r2SCAN on r2SCAN+rVV10 geometries predicts that a surface O atom (bonded to C of the adsorbate; accepting an H bond from O; 0.6 Å above the adsorbate-free surface's top heavy atom) beside reacted CO (turned into CHO2 (with OH from the slab, on Ge)) on (2×1)-reconstructed Ge(100) surface with one Ge–OH and one Ge–H per dimer, all Ge–OH on the same side of the row (coverage 0.78 per nm²) (remark: other products may be lower) has a Bader charge of O (ground state) of -1.23 e.